{"formula": "amorphous TiO2 surface with an OH density of 4.1 nm⁻²", "case": "reaction [C4H9S]* + MoCl5 → Cl* + [C4H9S]MoCl4 at a full inhibitor layer of butanethiol (bound by BuSH + OH* → C4H9S* + H2O; 2.7 per nm²), 1.46 nm² supercell", "xc": "HSE06-D3(BJ)//r2SCAN+rVV10", "remark": "not checked against measurements; from a constrained structure, not a true saddle; one patch of a glass that a learned potential made; the products lie above the transition state", "transition-state energy relative to the separated reactants [eV]": -1.66}
{"formula": "low-k organosilicate glass (SiCOH) with a 2:3 CH3:Si ratio (Si27C18O45H54 supercell)", "case": "reaction Si-CH3 + HF → Si-F + CH4 of one molecule with one Si-CH3 bond, attack on Si bonded to 3 O and 1 C, cleaving one 1.83 Å bond to C that carries 3 H and 1 Si, at 110°, 111° and 113° to that bond, site chosen for low TS energy", "xc": "r2SCAN on r2SCAN+rVV10 geometries", "remark": "barely checked against measurements; the glass is a bond-switching model; probably about 0.2 eV too low, to judge by coupled cluster on molecules", "ΔE‡ (relative to the separated gas molecule and glass) [eV]": 1.40, "activation energy Ea from the lowest-energy pre-reaction state at the bond [eV]": 1.73}
{"formula": "amorphous Al2O3 surface with an OH density of 7.2 nm⁻²", "case": "reaction O-[C3H9Si]* + MoO2Cl2 → O-MoO2Cl* + [C3H9Si]Cl at a full inhibitor layer of (diethylamino)trimethylsilane (bound by SiMe3(NEt2) + H* → SiC3H9* + C4H11N; 2.7 per nm²), less one molecule per cell,, 1.11 nm² supercell", "xc": "optB88-vdW//r2SCAN+rVV10", "remark": "not checked against measurements; one patch of a glass that a learned potential made; the slab has a lower form", "transition-state energy relative to the separated reactants [eV]": 0.09, "activation barrier from the adsorbed state [eV]": 1.29, "E(adsorbed products) − E(separated reactants) [eV]": -0.80, "reaction energy from the separated reactants to the separated products [eV]": -0.15}
{"formula": "amorphous HfO2 with 6.7 OH per nm²", "case": "reaction O-H* + Hf(MeCp)2Me(OMe) → O-Hf(MeCp)2(OMe)* + CH4 (Hf(MeCp)2Me(OMe) = methoxo(methyl)bis(methylcyclopentadienyl)hafnium) at a full inhibitor layer of trimethoxy(propyl)silane (bound by Si(nPr)(OMe)3 + H* → SiC5H13O2* + CH4O; 2.5 per nm²), less one molecule per cell,, 1.19 nm² cell", "xc": "optB88-vdW//r2SCAN+rVV10", "remark": "not checked against measurements; a spectator ligand has slipped on or left its metal; one patch of a glass that a learned potential made", "transition-state energy relative to the separated reactants [eV]": 0.56, "activation barrier from the adsorbed state [eV]": 1.94, "transition-state destabilization by the inhibitor (positive if raised), inhibited minus uninhibited surface at their respective best sites [eV]": 1.21}
{"formula": "bare Mo(110) slab", "case": "reaction Mo(PhEt)2 → C16H19Mo* + H* (by C-H scission; Mo(PhEt)2 = bis(ethylbenzene)molybdenum) at a full inhibitor layer of butylphosphonic acid (bound by BuPO3H2 → PC4H10O3* + ½ H2; 5.9 per nm²), 1.54 nm² supercell", "xc": "rev-vdW-DF2//r2SCAN+rVV10", "remark": "not checked against measurements; from a constrained structure, not a true saddle; the inhibitors move aside, over an unknown barrier", "transition-state energy relative to the separated reactants [eV]": 10.93, "activation barrier from the adsorbed state [eV]": 11.37, "transition-state destabilization by the inhibitor (positive if raised), inhibited minus uninhibited surface at their respective best sites [eV]": 14.02}
{"formula": "non-crystalline SiBCN with 8 atom % H (represented by Si28B24N54C8H10)", "case": "reaction B-N + H2 → B-H + H-N of one molecule with one B-N bond, at one 1.44 Å bond picked for a low product, with the attacked B bonded to 2 N and 1 C, and the leaving N to 1 H and 2 B at angles of 104° and 114° to the bond", "xc": "rev-vdW-DF2 on r2SCAN+rVV10 geometries", "remark": "barely checked against measurements; the glass is a bond-switching model; this glass's gap and easiest reactions may be those of defects; probably about 0.2 eV too low, to judge by coupled cluster on molecules; a higher saddle may lie on the way", "ΔE‡ (relative to the separated gas molecule and glass) [eV]": 1.48, "activation energy Ea from the lowest-energy pre-reaction state at the bond [eV]": 1.42}
{"formula": "bare Cu(111) slab", "case": "reaction C4H9S* + H2O → BuSH + OH* at a full inhibitor layer of butanethiol (bound by BuSH → C4H9S* + ½ H2; 6.1 per nm²), 1.48 nm² supercell", "xc": "optB88-vdW//r2SCAN+rVV10", "remark": "r2SCAN+rVV10 missed its lab check on layers' densities and losses; a higher saddle may lie on the way", "transition-state energy relative to the separated reactants [eV]": 0.87, "maximum barrier from a local minimum on the reaction path [eV]": 0.72}
{"formula": "H-passivated Si(100)-2×1 with each dimer atom bonded to one H", "case": "reaction Si-H* + MoCl5 → Si-Cl* + MoHCl4 at a full inhibitor layer of butylphosphonic acid (bound by BuPO3H2 + H* → PC4H10O3* + H2; 5.1 per nm²), 1.18 nm² supercell", "xc": "optB88-vdW//r2SCAN+rVV10", "remark": "not checked against measurements; a surface atom is drawn up, over an unknown barrier; from a constrained structure, not a true saddle; other bonds change too", "transition-state energy relative to the separated reactants [eV]": 1.94, "activation barrier from the adsorbed state [eV]": 2.75, "transition-state destabilization by the inhibitor (positive if raised), inhibited minus uninhibited surface at their respective best sites [eV]": 2.12}
{"formula": "amorphous silicon oxyfluoride (SiOF) whose F atomic fraction is 7% (represented by Si36F8O68)", "case": "reaction Si-F + HCl → Si-Cl + HF of one molecule with one Si-F bond, single representative site, d(Si–F) = 1.57 Å, attacked Si coordination: 1 F + 3 O, leaving F coordination: 1 Si", "xc": "r2SCAN+rVV10", "remark": "barely checked against measurements; the glass is a bond-switching model; probably about 0.2 eV too low, to judge by coupled cluster on molecules", "ΔE‡ (relative to the separated gas molecule and glass) [eV]": 1.52, "activation energy Ea from the lowest-energy pre-reaction state at the bond [eV]": 1.94}
{"formula": "bare Pt(111) slab", "case": "reaction Ru(tmm)(CO)3 → Ru(tmm)(CO)2* + CO* (Ru(tmm)(CO)3 = tricarbonyl(trimethylenemethane)ruthenium) at a full inhibitor layer of butanethiol (bound by BuSH → C4H9S* + ½ H2; 5.4 per nm²), less one molecule per cell,, 1.67 nm² supercell", "xc": "r2SCAN+rVV10", "remark": "not checked against measurements; a higher saddle may lie on the way; from a constrained structure, not a true saddle", "transition-state energy relative to the separated reactants [eV]": 0.03, "activation barrier from the adsorbed state [eV]": 0.59, "transition-state destabilization by the inhibitor (positive if raised), inhibited minus uninhibited surface at their respective best sites [eV]": 3.72}
{"formula": "amorphous InGaZnO4 surface with an OH density of 6.9 nm⁻²", "case": "reaction [C4H9S]* + MoO2Cl2 → Cl* + [C4H9S]MoO2Cl at a full inhibitor layer of butanethiol (bound by BuSH + OH* → C4H9S* + H2O; 5.2 per nm²), 1.16 nm² supercell", "xc": "r2SCAN+rVV10", "remark": "not checked against measurements; one patch of a glass that a learned potential made; the slab has a lower form; the top may be a constrained point on the way into the layer", "transition-state energy relative to the separated reactants [eV]": -0.17}
{"formula": "a-Si3N4 with an areal density of 4.3 per nm² for NH2 and 4.3 per nm² for NH", "case": "reaction N-H* + Ru(EtCp)2 → N-Ru(EtCp)* + EtCpH (Ru(EtCp)2 = bis(ethylcyclopentadienyl)ruthenium) at a full inhibitor layer of methanesulfonic acid (bound by MeSO3H + NH2* → CH3SO3* + NH3; 3.4 per nm²), 1.16 nm² supercell", "xc": "r2SCAN+rVV10", "remark": "not checked against measurements; a higher saddle may lie on the way; its edge-sharing tetrahedra may be unusually reactive; one patch of a glass that a learned potential made; the slab has a lower form", "transition-state energy relative to the separated reactants [eV]": 3.61, "activation barrier from the adsorbed state [eV]": 4.38, "transition-state destabilization by the inhibitor (positive if raised), inhibited minus uninhibited surface at their respective best sites [eV]": 2.00}
{"formula": "SiO2 with an amorphous structure", "case": "reaction Si-O + HCl → Si-Cl + H-O of one molecule with one Si-O bond, attack on the Si of an SiO4 unit at one 1.63 Å bond chosen for a low saddle point, leaving O shared by 2 Si with a bridging angle of 122°", "xc": "r2SCAN on r2SCAN+rVV10 geometries", "remark": "barely checked against measurements; a learned potential made the glass; probably about 0.2 eV too low, to judge by coupled cluster on molecules; the highest of 2 saddles", "ΔE‡ (relative to the separated gas molecule and glass) [eV]": 0.97, "activation energy Ea from the lowest-energy pre-reaction state at the bond [eV]": 1.20}
{"formula": "bare W(110) slab", "case": "reaction Ru(EtCp)2 → Ru(EtCp)* + EtCp* (Ru(EtCp)2 = bis(ethylcyclopentadienyl)ruthenium), 1.13 nm² supercell", "xc": "rev-vdW-DF2//r2SCAN+rVV10", "remark": "r2SCAN+rVV10 missed its lab check on barriers; a higher saddle may lie on the way; crowded by its periodic images", "transition-state energy relative to the separated reactants [eV]": -2.89}
{"formula": "hydrogenated amorphous silicon carbide (SiC:H) with 42% H (modelled as Si40C44H60)", "case": "reaction Si-CH3 + HCl → Si-Cl + CH4 of one molecule with one Si-CH3 bond, at one 1.89 Å bond picked as typical, with the attacked Si bonded to 4 C, and the leaving C to 3 H and 1 Si at angles of 111°, 111° and 112° to the bond", "xc": "rev-vdW-DF2 on r2SCAN+rVV10 geometries", "remark": "barely checked against measurements; the glass is a bond-switching model; probably about 0.2 eV too low, to judge by coupled cluster on molecules", "ΔE‡ (relative to the separated gas molecule and glass) [eV]": 1.43, "activation energy Ea from the lowest-energy pre-reaction state at the bond [eV]": 0.66}
{"formula": "bare Ru(0001) slab", "case": "reaction Ru(cymene)(chd) → C16H21Ru* + H* (by C-H scission; Ru(cymene)(chd) = (1,3-cyclohexadiene)(p-cymene)ruthenium) at a full inhibitor layer of butanethiol (bound by BuSH → C4H9S* + ½ H2; 5.7 per nm²), less one molecule per cell,, 1.57 nm² supercell", "xc": "optB88-vdW//r2SCAN+rVV10", "remark": "not checked against measurements; an unconfirmed saddle", "transition-state energy relative to the separated reactants [eV]": 0.43, "activation barrier from the adsorbed state [eV]": 1.51, "transition-state destabilization by the inhibitor (positive if raised), inhibited minus uninhibited surface at their respective best sites [eV]": 2.18}
{"formula": "hydroxylated monoclinic ZrO2(-111), with 4.5 bridging OH per nm²", "case": "reaction [C2H5O]* + HfCl4 → Cl* + [C2H5O]HfCl3* at a full inhibitor layer of ethanol (bound by EtOH + OH* → C2H5O* + H2O; 4.5 per nm²), 1.33 nm² cell", "xc": "rev-vdW-DF2//r2SCAN+rVV10", "remark": "not checked against measurements; from a constrained structure, not a true saddle", "transition-state energy relative to the separated reactants [eV]": -0.25}
{"formula": "borophosphosilicate glass (BPSG) with 3 B and 2 P atoms per 14 Si atoms (Si28B6P4O75 cell)", "case": "reaction B-O + HCl → B-Cl + H-O of one molecule with one B-O bond, mean of representative bonds, n = 3", "xc": "r2SCAN on r2SCAN+rVV10 geometries", "remark": "barely checked against measurements; the glass is a bond-switching model; probably about 0.2 eV too low, to judge by coupled cluster on molecules; at some sites the attacked bond doesn't fully break", "ΔE‡ (relative to the separated gas molecule and glass) [eV]": 1.62, "activation energy Ea from the lowest-energy pre-reaction state at the bond [eV]": 1.51}
{"formula": "Si2N2O with an amorphous structure", "case": "reaction Si-O + HBr → Si-Br + H-O of one molecule with one Si-O bond, for one representative 1.6 Å Si–O bond, attacked Si coordinated by 3 O and 1 N, leaving O by 2 Si, Si–O–Si angle 145°", "xc": "r2SCAN on r2SCAN+rVV10 geometries", "remark": "barely checked against measurements; a learned potential made the glass; other bonds change too; probably about 0.2 eV too low, to judge by coupled cluster on molecules; the attacked bond doesn't fully break", "ΔE‡ (relative to the separated gas molecule and glass) [eV]": 4.31, "activation energy Ea from the lowest-energy pre-reaction state at the bond [eV]": 1.01}
{"formula": "bare TiN(100)", "case": "reaction MoCl5 → MoCl4* + Cl* at a full inhibitor layer of trimethoxy(phenyl)silane (bound by SiPh(OMe)3 → SiC8H11O2* + CH3O*; 1.1 per nm²), less one molecule per cell,, 1.78 nm² cell", "xc": "r2SCAN+rVV10", "remark": "not checked against measurements", "transition-state energy relative to the separated reactants [eV]": -6.28, "activation barrier from the adsorbed state [eV]": 0.87, "transition-state destabilization by the inhibitor (positive if raised), inhibited minus uninhibited surface at their respective best sites [eV]": -0.65, "E(adsorbed products) − E(separated reactants) [eV]": -7.28}
{"formula": "a-MoO3 surface (4.1 OH nm⁻²) representing the native oxide of molybdenum", "case": "reaction aniline → NHPh* + H* (by N-H scission), 1.46 nm² supercell", "xc": "HSE06-D3(BJ)//r2SCAN+rVV10", "remark": "r2SCAN+rVV10 missed its lab check on barriers; a spin crossing wasn't calculated; its electronic state is in doubt; one patch of a glass that a learned potential made; the path was followed in a higher electronic state", "transition-state energy relative to the separated reactants [eV]": 0.32}
{"formula": "bare Co(0001)", "case": "reaction CoCp2 → Co(C5H5)* + C5H5* (CoCp2 = bis(cyclopentadienyl)cobalt) at a full inhibitor layer of bis(dimethylamino)dimethylsilane (bound by SiMe2(NMe2)2 → SiC6H17N2* + ½ H2; 0.7 per nm²), 1.47 nm² cell", "xc": "rev-vdW-DF2//r2SCAN+rVV10", "remark": "not checked against measurements; from a constrained structure, not a true saddle; the inhibitors move aside, over an unknown barrier", "transition-state energy relative to the separated reactants [eV]": 0.16, "activation barrier from the adsorbed state [eV]": 1.20, "transition-state destabilization by the inhibitor (positive if raised), inhibited minus uninhibited surface at their respective best sites [eV]": 1.02}
{"formula": "non-crystalline SiOCN with 11 atom % H (represented by Si40O40N18C10H14)", "case": "reaction Si-N + H2 → Si-H + H-N of one molecule with one Si-N bond, N bound to 3 Si is displaced from Si with 1 O and 3 N ligands, at a single representative 1.71 Å bond forming Si–N–Si angles of 117° and 135°", "xc": "r2SCAN+rVV10", "remark": "barely checked against measurements; the glass is a bond-switching model; probably about 0.2 eV too low, to judge by coupled cluster on molecules; the attacked bond doesn't fully break; a higher saddle may lie on the way", "ΔE‡ (relative to the separated gas molecule and glass) [eV]": 2.72, "activation energy Ea from the lowest-energy pre-reaction state at the bond [eV]": 1.23}
{"formula": "MgSiO3 with an amorphous structure", "case": "reaction Si-O + HF → Si-F + H-O of one molecule with one Si-O bond, lowest of all such bonds tested", "xc": "rev-vdW-DF2 on r2SCAN+rVV10 geometries", "remark": "barely checked against measurements; a learned potential made the glass; probably about 0.2 eV too low, to judge by coupled cluster on molecules; the search is unsure in glasses with a metal; the molecule may have easier ways to react; the attacked bond doesn't fully break", "ΔE‡ (relative to the separated gas molecule and glass) [eV]": -0.17}